1. (100) 180° domain wall in orthorhombic Pca21 ZrO₂, no reversal of the tetragonal pattern, polar layers displaced by half a cell, a strained 0% and b strained -3% in the plane normal to the polar axis: HSE06 on r2SCAN+rVV10 geometries (remark: not checked against measurements; the saddle didn't converge) barrier for the whole wall to move one step, with oxygen staying in its cation tetrahedron 1.8 mJ/m²